As substituting for S in MnHgC4N4S4 (space group I-4) (1 in 8) was studied in r2SCANh (remark: doubtful), where its calculated widest gap near the Fermi level equals 1.800 eV.
Indium at the copper position (In<sub>Cu</sub>) in delafossite CuAlO<sub>2</sub> (space group R-3m, #166) (1-in-7 replacement) was studied in HSE06 hybrid DFT, where its calculated widest gap near the Fermi level equals 1.579 eV and its calculated gap between filled and empty levels equals 1.579 eV.